With HSE06, we obtain for Ra3CdTa2O9 (P-3m1, no. 164) a theoretical band gap of 5.16 eV.
With r2SCAN, we obtain for SrYGa2 (P4/mmm, no. 123) a Sr 4d partial density of states at the Fermi level per eV per Sr atom of 0.31, an Y 4d partial density of states at the Fermi level per eV per Y atom of 0.56, a Ga 4s partial density of states at the Fermi level per eV per Ga atom of 0.055 and a Ga 4p partial density of states at the Fermi level per eV per Ga atom of 0.37.
Calculations on Na2HgPb (F-43m) with r2SCAN yield a B0 of 29 GPa.
Calculations on Y2Rh2Ga (Immm, no. 71) with r2SCAN yield an optical absorption per unit volume of a small spherical particle in water between 400 and 700 nm of 15 μm²/μm³ and an optical absorption per unit volume of a small spherical particle in water between 700 and 1350 nm of 6.1 μm²/μm³.
Calculations on LaFeNiAs2 (I-4m2) with r2SCAN yield a ρλ along the worst axis of 32.3 ×10⁻¹⁶ Ω m².
With r2SCAN+rVV10, we obtain for ordered Hf0.5Zr0.5Se3 (Pm, no. 6) a mh* (∥ b) of 0.27 m_e, a mh* (∥ a) of 2.1 m_e and a hole effective mass perpendicular to the ab plane of 3.0 m_e.
With r2SCAN+rVV10, we obtain for Li2PbTcCl8 (P-1) a mean atoms-in-molecules (AIM) basin volume for Li of 3.8 Å³, a mean atoms-in-molecules (AIM) basin volume for Pb of 24.5 Å³, a mean atoms-in-molecules (AIM) basin volume for Tc of 12.4 Å³ and a mean atoms-in-molecules (AIM) basin volume for Cl of 30.7 Å³.
Calculations on AlOCl (Pca21) with r2SCAN+rVV10 yield a pressure coefficient of the band gap dE_g/dP of 38.4 meV/GPa, a theoretical band gap volume deformation potential of -0.82 eV, a theoretical rate of change of the minimum vertical gap with the natural logarithm of volume of -0.82 eV and a K of 21.3 GPa.
Calculations on Sc3NiZn2 (P4/mmm) with r2SCAN yield an imaginary dielectric function ε2 (interband only) at 3 eV of 11 and an imaginary dielectric function ε2 (interband only) at 5 eV of 8.0.
With HSE06, we obtain for Tl2InNpI6 (R3, no. 146) a theoretical smallest direct gap of 2.95 eV.
Calculations on IrSbAs (P21/c, no. 14) with r2SCAN yield a mean atoms-in-molecules (AIM) basin volume for Ir of 19.8 Å³, a mean atoms-in-molecules (AIM) basin volume for Sb of 21.4 Å³ and a mean atoms-in-molecules (AIM) basin volume for As of 18.6 Å³.
Calculations on C3H10BF4N (P21/m, no. 11) with r2SCAN+rVV10 yield a stiffness coefficient c44 of 6.2 GPa, a stiffness coefficient c55 of 9.8 GPa, a stiffness coefficient c66 of 9.0 GPa, a stiffness coefficient c15 of -1.2 GPa, a stiffness coefficient c25 of 0.5 GPa and a stiffness coefficient c35 of 3.9 GPa.
With r2SCAN, we obtain for CaMg6Al (Amm2, no. 38) a magnitude of CQ(Al) of 7.56 MHz and an Al NQR frequency ν_NQR (highest line) of 2.19 MHz.
Calculations on the 119Sn Mössbauer spectrum of Sr2Rh4SnSb3 (P-4m2, no. 115) with r2SCAN yield an isomer shift (IS) at the Sn site relative to CaSnO3 or SnO2 of 1.74 mm/s, a Mössbauer quadrupole splitting of tin of 1.18 mm/s, a Vzz(Sn) of -14.2 ×10²¹ V/m² and an EFG asymmetry parameter η at the Sn site of 0.00.
Calculations on Ag3(NO3)2(N3) (Cmc21, no. 36) with r2SCAN yield an energy spacing of the two uppermost valence bands of 0.00 eV.
Calculations on C11b HfPd2 with r2SCAN yield a ρλ along the worst axis of 15.2 ×10⁻¹⁶ Ω m².